First-principles data

Crystal & Case & Functional & Result \\
\hline
Sc-doped monoclinic ZrO$_{2}$ (P21/c) with Sc on 12.5% of cation sites and charge-compensating vacancies on 3.12% of O sites & on a (001) polar-phase template at +2% epitaxial strain, in its own energetically favored orientation, one Zr$_{28}$Sc$_{4}$O$_{62}$ quasirandom configuration & r2SCAN+rVV10 & mean Bader charge of Sc 2.11 e; mean Bader charge of Zr 2.68 e; mean Bader charge of O -1.34 e \\
polar orthorhombic (Pca21) HfO$_{2}$ with Sc on 6.25% of the cation sites and Mo on 3.12% of the cation sites & no applied stress, one SQS realization with cell contents Hf$_{29}$Sc$_{2}$MoO$_{64}$ & r2SCAN+rVV10 & mean Bader charge of Sc 2.13 e; mean Bader charge of Hf 2.73 e; mean Bader charge of Mo 2.86 e; mean Bader charge of O -1.35 e \\
antipolar orthorhombic (Pbca) HfO2 with Sc on 12.5% of the cation sites and compensating vacancies on 3.12% of the O sites & clamped to the polar phase's (001) plane at -2% biaxial strain, in its own lowest orientation, one quasi-random Hf28Sc4O62 cell & r2SCAN+rVV10 & mean Bader charge of Sc 2.13 e; mean Bader charge of Hf 2.72 e; mean Bader charge of O -1.36 e \\